First-principles data

Task: estimate the HSE06 ΔSCF on r2SCAN+rVV10 geometries result for a surface Zr atom (bonded to 6 O, and to O of the adsorbate; 1.8 Å below the adsorbate-free surface's top heavy atom) beside the adsorbed product of the step OH* + MeSO3H → O3SMe* + H2O on hydroxylated m-ZrO2(-111) at a bridging OH coverage of 4.5 nm⁻² (at a coverage of 0.75/nm²) (remark: its lab check passed, but had no case like this; its calibration, in a metal, may not carry over; the product may have lower forms; less sure for a transition metal in a compound).
Answer: Zr 3d5/2 binding energy (referenced to the vacuum level of the adsorbate-free surface, calibrated to one measured line) 186.38 eV

Task: estimate the r2SCAN ΔSCF on r2SCAN+rVV10 geometries result for a Zr atom (in C8H26N4Zr; bonded to 4 N, and to 2 O of the surface) of reacted Zr(NMe2)4 (turned into C8H26N4Zr (with H2 from the slab, on O)) on non-crystalline SiO2 carrying 4.1 OH per nm² of surface (at a coverage of 0.69/nm²) (remark: its lab check passed, but had no case like this; one small patch, and a learned potential made the glass; the surface is metastable, as it has a lower form; its calibration, in a metal, may not carry over; other products may be lower; less sure for a transition metal in a compound).
Answer: Zr 3d5/2 binding energy (referenced to the vacuum level of the adsorbate-free surface, calibrated to one measured line) 186.56 eV